DFT results

[Ge(C4H4O6)(OH)3(H2O)]⁻ dissolved in water, distorted octahedral, singlet, ligand bound by 1 alcohol O and 1 carboxyl O, protonated at alcohol O and carboxyl O; ligand, in any protonation state: L-tartrate; ωB97M-V/SMD//B3LYP-D4 with no outer waters; Wiberg bond order from Ge to the ligand's alcohol O 0.59; Wiberg bond order from Ge to the ligand's carboxyl O 0.43; lowest Wiberg bond order from Ge to hydroxide 0.61; highest Wiberg bond order from Ge to hydroxide 0.69; Wiberg bond order from Ge to water 0.18